With PBE, we obtain for As7Ni12Y2 [P-6, hexagonal] (-1% biaxial strain in the (0001) plane) an average volume per atom of 13.8 A^3/atom.

With PBE, we obtain for AlGaN2 [P3m1, trigonal] (+1.5% biaxial strain in the (11-20) plane) (remark: without LO-TO splitting) an ω_max(Γ) of 661 cm^-1.

With SevenNet-0+D3(BJ) (machine-learned potential), we obtain for Al2B3GaN6 [Cm, monoclinic] (-3% uniaxial strain along [100]) an elastic strain energy of 9.115 meV atom⁻¹ and a uniaxial tensile stress (negative in compression) of -12.01 GPa.

Calculations on Al2LaO6Sc [R3, rhombohedral] with PBE yield an average volume per atom of 10.7 A^3/atom.